DFT results

1. orthorhombic Sr-Pt-Sn compound SrPtSn (Pnma), r²SCAN geometry, b < a < c setting: r2SCAN + Boltzmann transport with a constant mean free path (remark: this method missed its lab check; the mean Hall coefficient's sign depends on the scattering that is assumed; the bands' parts of the mean Hall coefficient nearly cancel, so unequal scattering could change even its sign) ordinary Hall effect (OHE) coefficient in a weak a-axis magnetic field at 295 K (negative for electrons) 2.14 ×10⁻¹⁰ m³/C, ordinary low-field Hall coefficient RH for B ∥ b at 295 K (negative for electrons) -1.89 ×10⁻¹⁰ m³/C, ordinary weak-field Hall coefficient at 295 K with the field along the c axis (negative for electron-like carriers) -0.607 ×10⁻¹⁰ m³/C, ordinary ⟨RH⟩ (295 K, B → 0, orientation average) -0.118 ×10⁻¹⁰ m³/C
2. orthorhombic niobium nickel arsenide (NbNiAs2) (Pnma), r²SCAN geometry, b < a < c setting: HSE06 + Boltzmann transport with a constant mean free path (remark: the same calculation in r2SCAN missed its lab check) ordinary Hall effect (OHE) coefficient in a weak a-axis magnetic field at 295 K (negative for electrons) 8.23 ×10⁻¹⁰ m³/C, ordinary low-field Hall coefficient RH for B ∥ b at 295 K (negative for electrons) 3.96 ×10⁻¹⁰ m³/C, ordinary weak-field Hall coefficient at 295 K with the field along the c axis (negative for electron-like carriers) -0.660 ×10⁻¹⁰ m³/C, ordinary ⟨RH⟩ (295 K, B → 0, orientation average) 3.84 ×10⁻¹⁰ m³/C
3. hexagonal Pd-Bi compound PdBi (P63/mmc), r2SCAN-optimized geometry: r2SCAN + spin-orbit coupling + Boltzmann transport with a constant relaxation time (remark: the same calculation in r2SCAN missed its lab check on Hall coefficients for a constant mean free path) ordinary Hall effect (OHE) coefficient in a weak a-axis magnetic field at 295 K (negative for electrons) -1.37 ×10⁻¹⁰ m³/C, ordinary weak-field Hall coefficient at 295 K with the field along the c axis (negative for electron-like carriers) -3.26 ×10⁻¹⁰ m³/C, ordinary ⟨RH⟩ (295 K, B → 0, orientation average) -2.00 ×10⁻¹⁰ m³/C
4. cubic Zr-Hg compound ZrHg3 (Pm-3m), r2SCAN-optimized geometry: HSE06 + Boltzmann transport with a constant mean free path (remark: the same calculation in r2SCAN missed its lab check; the lattice has imaginary phonons at 295 K in one or more functionals; the mean Hall coefficient's sign depends on the scattering that is assumed) ordinary Hall effect (OHE) coefficient at 295 K (weak field, negative for electrons) 1.87 ×10⁻¹⁰ m³/C
5. cubic lanthanum rhodium silicide (LaRhSi) (P213), r2SCAN-optimized geometry: LAK + Boltzmann transport with a constant relaxation time (remark: the same calculation in r2SCAN missed its lab check on Hall coefficients for a constant mean free path) ordinary Hall effect (OHE) coefficient at 295 K (weak field, negative for electrons) 10.9 ×10⁻¹⁰ m³/C
6. hexagonal La-Pd-Tl compound LaPdTl (P-62m), r2SCAN-optimized geometry: r2SCAN + spin-orbit coupling + Boltzmann transport with a constant mean free path (remark: the same calculation in r2SCAN missed its lab check; so anisotropic that a polycrystal's value can lie far from the mean) ordinary Hall effect (OHE) coefficient in a weak a-axis magnetic field at 295 K (negative for electrons) 0.889 ×10⁻¹⁰ m³/C, ordinary weak-field Hall coefficient at 295 K with the field along the c axis (negative for electron-like carriers) 14.6 ×10⁻¹⁰ m³/C, ordinary ⟨RH⟩ (295 K, B → 0, orientation average) 5.47 ×10⁻¹⁰ m³/C
7. Au2Bi (Fd-3m), r2SCAN structure: r2SCAN + spin-orbit coupling + Boltzmann transport with a constant relaxation time (remark: the same calculation in r2SCAN missed its lab check on Hall coefficients for a constant mean free path) ordinary Hall effect (OHE) coefficient at 295 K (weak field, negative for electrons) 4.42 ×10⁻¹⁰ m³/C
8. orthorhombic zirconium platinum silicide (ZrPtSi) (Pnma), r²SCAN geometry, b < a < c setting: r2SCAN + spin-orbit coupling + Boltzmann transport with a constant relaxation time (remark: the same calculation in r2SCAN missed its lab check on Hall coefficients for a constant mean free path; its Fermi surface is small, so slight doping could change this greatly; the mean Hall coefficient's sign depends on the scattering that is assumed) ordinary Hall effect (OHE) coefficient in a weak a-axis magnetic field at 295 K (negative for electrons) -195 ×10⁻¹⁰ m³/C, ordinary low-field Hall coefficient RH for B ∥ b at 295 K (negative for electrons) 48.9 ×10⁻¹⁰ m³/C, ordinary weak-field Hall coefficient at 295 K with the field along the c axis (negative for electron-like carriers) 46.4 ×10⁻¹⁰ m³/C, ordinary ⟨RH⟩ (295 K, B → 0, orientation average) -33.2 ×10⁻¹⁰ m³/C
9. tetragonal Ta-Co compound Ta2Co (I4/mcm), r2SCAN-optimized geometry: PBEsol + Boltzmann transport with a constant mean free path (remark: the same calculation in r2SCAN missed its lab check) ordinary Hall effect (OHE) coefficient in a weak a-axis magnetic field at 295 K (negative for electrons) 1.63 ×10⁻¹⁰ m³/C, ordinary weak-field Hall coefficient at 295 K with the field along the c axis (negative for electron-like carriers) -1.52 ×10⁻¹⁰ m³/C, ordinary ⟨RH⟩ (295 K, B → 0, orientation average) 0.579 ×10⁻¹⁰ m³/C
10. ZrIrSn (P-62m), r2SCAN structure: r2SCAN + spin-orbit coupling + Boltzmann transport with a constant relaxation time (remark: the same calculation in r2SCAN missed its lab check on Hall coefficients for a constant mean free path; so anisotropic that a polycrystal's value can lie far from the mean; numerically unsure, as it hardly conducts in one direction) ordinary Hall effect (OHE) coefficient in a weak a-axis magnetic field at 295 K (negative for electrons) 12.6 ×10⁻¹⁰ m³/C, ordinary weak-field Hall coefficient at 295 K with the field along the c axis (negative for electron-like carriers) 113 ×10⁻¹⁰ m³/C, ordinary ⟨RH⟩ (295 K, B → 0, orientation average) 46.2 ×10⁻¹⁰ m³/C
11. tetragonal Sc-Mg-Ru compound Sc3MgRu2 (P4/mmm), r2SCAN-optimized geometry: r2SCAN + Boltzmann transport with a constant mean free path (remark: this method missed its lab check) ordinary Hall effect (OHE) coefficient in a weak a-axis magnetic field at 295 K (negative for electrons) 4.29 ×10⁻¹⁰ m³/C, ordinary weak-field Hall coefficient at 295 K with the field along the c axis (negative for electron-like carriers) 0.225 ×10⁻¹⁰ m³/C, ordinary ⟨RH⟩ (295 K, B → 0, orientation average) 2.93 ×10⁻¹⁰ m³/C
12. fluorite-type PtGa2, r2SCAN-optimized geometry: HSE06 + Boltzmann transport with a constant mean free path (remark: the same calculation in r2SCAN missed its lab check) ordinary Hall effect (OHE) coefficient at 295 K (weak field, negative for electrons) 0.533 ×10⁻¹⁰ m³/C
13. Mg3In (R-3m), r2SCAN structure: r2SCAN + spin-orbit coupling + Boltzmann transport with a constant mean free path (remark: the same calculation in r2SCAN missed its lab check) ordinary Hall effect (OHE) coefficient in a weak a-axis magnetic field at 295 K (negative for electrons) 1.27 ×10⁻¹⁰ m³/C, ordinary weak-field Hall coefficient at 295 K with the field along the c axis (negative for electron-like carriers) -2.29 ×10⁻¹⁰ m³/C, ordinary ⟨RH⟩ (295 K, B → 0, orientation average) 0.080 ×10⁻¹⁰ m³/C
14. cubic Sr-Hg compound SrHg (Pm-3m), r2SCAN-optimized geometry: LAK + Boltzmann transport with a constant mean free path (remark: the same calculation in r2SCAN missed its lab check) ordinary Hall effect (OHE) coefficient at 295 K (weak field, negative for electrons) 0.457 ×10⁻¹⁰ m³/C
15. hexagonal Li-Cu-Sn compound LiCu2Sn (P63/mmc), r2SCAN-optimized geometry: HSE06 + Boltzmann transport with a constant mean free path (remark: the same calculation in r2SCAN missed its lab check) ordinary Hall effect (OHE) coefficient in a weak a-axis magnetic field at 295 K (negative for electrons) 2.30 ×10⁻¹⁰ m³/C, ordinary weak-field Hall coefficient at 295 K with the field along the c axis (negative for electron-like carriers) 2.80 ×10⁻¹⁰ m³/C, ordinary ⟨RH⟩ (295 K, B → 0, orientation average) 2.46 ×10⁻¹⁰ m³/C
16. tetragonal Ta-Be compound TaBe12 (I4/mmm), r2SCAN-optimized geometry: r2SCAN + Boltzmann transport with a constant relaxation time (remark: this method missed its lab check on Hall coefficients for a constant mean free path) ordinary Hall effect (OHE) coefficient in a weak a-axis magnetic field at 295 K (negative for electrons) 3.70 ×10⁻¹⁰ m³/C, ordinary weak-field Hall coefficient at 295 K with the field along the c axis (negative for electron-like carriers) 6.74 ×10⁻¹⁰ m³/C, ordinary ⟨RH⟩ (295 K, B → 0, orientation average) 4.72 ×10⁻¹⁰ m³/C
17. tetragonal yttrium nickel silicide (YNi2Si2) (I4/mmm), r2SCAN-optimized geometry: PBEsol + Boltzmann transport with a constant mean free path (remark: the same calculation in r2SCAN missed its lab check; the mean Hall coefficient's sign depends on the scattering that is assumed) ordinary Hall effect (OHE) coefficient in a weak a-axis magnetic field at 295 K (negative for electrons) 0.507 ×10⁻¹⁰ m³/C, ordinary weak-field Hall coefficient at 295 K with the field along the c axis (negative for electron-like carriers) -1.09 ×10⁻¹⁰ m³/C, ordinary ⟨RH⟩ (295 K, B → 0, orientation average) -0.024 ×10⁻¹⁰ m³/C
18. delafossite palladium cobalt oxide: RPBE + Boltzmann transport with electron-phonon scattering (remark: the same calculation in r2SCAN missed its lab check on Hall coefficients for a constant mean free path; so anisotropic that a polycrystal's value can lie far from the mean; the functionals disagree on the Hall coefficient's sign) ordinary Hall effect (OHE) coefficient in a weak a-axis magnetic field at 295 K (negative for electrons) 7.30 ×10⁻¹⁰ m³/C, ordinary weak-field Hall coefficient at 295 K with the field along the c axis (negative for electron-like carriers) -0.369 ×10⁻¹⁰ m³/C, ordinary ⟨RH⟩ (295 K, B → 0, orientation average) 4.74 ×10⁻¹⁰ m³/C
19. CaNi4B (P6/mmm), r2SCAN structure: HSE06 + Boltzmann transport with a constant mean free path (remark: the same calculation in r2SCAN missed its lab check) ordinary Hall effect (OHE) coefficient in a weak a-axis magnetic field at 295 K (negative for electrons) -3.24 ×10⁻¹⁰ m³/C, ordinary weak-field Hall coefficient at 295 K with the field along the c axis (negative for electron-like carriers) 3.59 ×10⁻¹⁰ m³/C, ordinary ⟨RH⟩ (295 K, B → 0, orientation average) -0.960 ×10⁻¹⁰ m³/C
20. LiAg (I41/amd), r2SCAN structure: PBEsol + Boltzmann transport with a constant relaxation time (remark: the same calculation in r2SCAN missed its lab check on Hall coefficients for a constant mean free path; the lattice has imaginary phonons at 295 K in one or more functionals; the mean Hall coefficient's sign depends on the scattering that is assumed) ordinary Hall effect (OHE) coefficient in a weak a-axis magnetic field at 295 K (negative for electrons) 0.190 ×10⁻¹⁰ m³/C, ordinary weak-field Hall coefficient at 295 K with the field along the c axis (negative for electron-like carriers) 0.211 ×10⁻¹⁰ m³/C, ordinary ⟨RH⟩ (295 K, B → 0, orientation average) 0.197 ×10⁻¹⁰ m³/C
21. cubic Na-Ag compound NaAg2 (Fd-3m), r2SCAN-optimized geometry: r2SCAN + spin-orbit coupling + Boltzmann transport with a constant relaxation time (remark: the same calculation in r2SCAN missed its lab check on Hall coefficients for a constant mean free path) ordinary Hall effect (OHE) coefficient at 295 K (weak field, negative for electrons) -1.08 ×10⁻¹⁰ m³/C
22. cubic lithium palladium boride (Li2Pd3B) (P4332), r2SCAN-optimized geometry: LAK + Boltzmann transport with a constant mean free path (remark: the same calculation in r2SCAN missed its lab check) ordinary Hall effect (OHE) coefficient at 295 K (weak field, negative for electrons) -6.70 ×10⁻¹⁰ m³/C
23. 4H-Ag (P63/mmc), r2SCAN structure: HSE06 + Boltzmann transport with a constant relaxation time (remark: the same calculation in r2SCAN missed its lab check on Hall coefficients for a constant mean free path) ordinary Hall effect (OHE) coefficient in a weak a-axis magnetic field at 295 K (negative for electrons) -0.986 ×10⁻¹⁰ m³/C, ordinary weak-field Hall coefficient at 295 K with the field along the c axis (negative for electron-like carriers) -0.776 ×10⁻¹⁰ m³/C, ordinary ⟨RH⟩ (295 K, B → 0, orientation average) -0.916 ×10⁻¹⁰ m³/C
24. LiCaPb (P-6m2), r2SCAN structure: r2SCAN + Boltzmann transport with a constant relaxation time (remark: this method missed its lab check on Hall coefficients for a constant mean free path) ordinary Hall effect (OHE) coefficient in a weak a-axis magnetic field at 295 K (negative for electrons) 19.6 ×10⁻¹⁰ m³/C, ordinary weak-field Hall coefficient at 295 K with the field along the c axis (negative for electron-like carriers) 18.6 ×10⁻¹⁰ m³/C, ordinary ⟨RH⟩ (295 K, B → 0, orientation average) 19.3 ×10⁻¹⁰ m³/C
25. full-Heusler Ni2TiSn, r2SCAN-optimized geometry: LAK + Boltzmann transport with a constant mean free path (remark: the same calculation in r2SCAN missed its lab check; the lattice has imaginary phonons at 295 K in one or more functionals) ordinary Hall effect (OHE) coefficient at 295 K (weak field, negative for electrons) 3.13 ×10⁻¹⁰ m³/C
26. Bi2PdO4 (I4cm), r2SCAN structure: LAK + Boltzmann transport with a constant relaxation time (remark: the same calculation in r2SCAN missed its lab check on Hall coefficients for a constant mean free path; it has a gap, or nearly one, in some functional, so may be no metal) ordinary Hall effect (OHE) coefficient in a weak a-axis magnetic field at 295 K (negative for electrons) 12.9 ×10⁻¹⁰ m³/C, ordinary weak-field Hall coefficient at 295 K with the field along the c axis (negative for electron-like carriers) -75.8 ×10⁻¹⁰ m³/C, ordinary ⟨RH⟩ (295 K, B → 0, orientation average) -16.6 ×10⁻¹⁰ m³/C
27. hexagonal Ca-Zn compound CaZn5 (P6/mmm), r2SCAN-optimized geometry: r2SCAN + Boltzmann transport with a constant relaxation time (remark: this method missed its lab check on Hall coefficients for a constant mean free path) ordinary Hall effect (OHE) coefficient in a weak a-axis magnetic field at 295 K (negative for electrons) 0.729 ×10⁻¹⁰ m³/C, ordinary weak-field Hall coefficient at 295 K with the field along the c axis (negative for electron-like carriers) 1.21 ×10⁻¹⁰ m³/C, ordinary ⟨RH⟩ (295 K, B → 0, orientation average) 0.889 ×10⁻¹⁰ m³/C
28. Zr2Si (I4/mcm), r2SCAN structure: r2SCAN + Boltzmann transport with a constant mean free path (remark: this method missed its lab check; a component's sign depends on the scattering that is assumed; the bands' parts of the mean Hall coefficient nearly cancel, so unequal scattering could change even its sign; so anisotropic that a polycrystal's value can lie far from the mean) ordinary Hall effect (OHE) coefficient in a weak a-axis magnetic field at 295 K (negative for electrons) -0.152 ×10⁻¹⁰ m³/C, ordinary weak-field Hall coefficient at 295 K with the field along the c axis (negative for electron-like carriers) 8.91 ×10⁻¹⁰ m³/C, ordinary ⟨RH⟩ (295 K, B → 0, orientation average) 2.87 ×10⁻¹⁰ m³/C
29. titanium carbosilicide MAX phase, r2SCAN-optimized geometry: PBEsol + Boltzmann transport with a constant mean free path (remark: the same calculation in r2SCAN missed its lab check) ordinary Hall effect (OHE) coefficient in a weak a-axis magnetic field at 295 K (negative for electrons) -3.37 ×10⁻¹⁰ m³/C, ordinary weak-field Hall coefficient at 295 K with the field along the c axis (negative for electron-like carriers) 2.42 ×10⁻¹⁰ m³/C, ordinary ⟨RH⟩ (295 K, B → 0, orientation average) -1.44 ×10⁻¹⁰ m³/C
30. tetragonal hafnium nickel silicide (HfNi2Si2) (I4/mmm), r2SCAN-optimized geometry: r2SCAN + spin-orbit coupling + Boltzmann transport with a constant relaxation time (remark: the same calculation in r2SCAN missed its lab check on Hall coefficients for a constant mean free path) ordinary Hall effect (OHE) coefficient in a weak a-axis magnetic field at 295 K (negative for electrons) 1.23 ×10⁻¹⁰ m³/C, ordinary weak-field Hall coefficient at 295 K with the field along the c axis (negative for electron-like carriers) 0.369 ×10⁻¹⁰ m³/C, ordinary ⟨RH⟩ (295 K, B → 0, orientation average) 0.944 ×10⁻¹⁰ m³/C
31. tetragonal ZrCuSiP (P4/nmm), r2SCAN-optimized geometry: PBEsol + Boltzmann transport with a constant relaxation time (remark: the same calculation in r2SCAN missed its lab check on Hall coefficients for a constant mean free path; a component's sign depends on the scattering that is assumed; so anisotropic that a polycrystal's value can lie far from the mean) ordinary Hall effect (OHE) coefficient in a weak a-axis magnetic field at 295 K (negative for electrons) -9.07 ×10⁻¹⁰ m³/C, ordinary weak-field Hall coefficient at 295 K with the field along the c axis (negative for electron-like carriers) 3.27 ×10⁻¹⁰ m³/C, ordinary ⟨RH⟩ (295 K, B → 0, orientation average) -4.95 ×10⁻¹⁰ m³/C
32. orthorhombic La-Mg-Pd compound LaMg2Pd (Cmcm), crystal structure from r2SCAN, cell edges a, c, b in order of increasing length: r2SCAN + Boltzmann transport with a constant mean free path (remark: this method missed its lab check; the mean Hall coefficient's sign depends on the scattering that is assumed; so anisotropic that a polycrystal's value can lie far from the mean) ordinary Hall effect (OHE) coefficient in a weak a-axis magnetic field at 295 K (negative for electrons) 8.95 ×10⁻¹⁰ m³/C, ordinary low-field Hall coefficient RH for B ∥ b at 295 K (negative for electrons) -1.51 ×10⁻¹⁰ m³/C, ordinary weak-field Hall coefficient at 295 K with the field along the c axis (negative for electron-like carriers) -3.36 ×10⁻¹⁰ m³/C, ordinary ⟨RH⟩ (295 K, B → 0, orientation average) 1.36 ×10⁻¹⁰ m³/C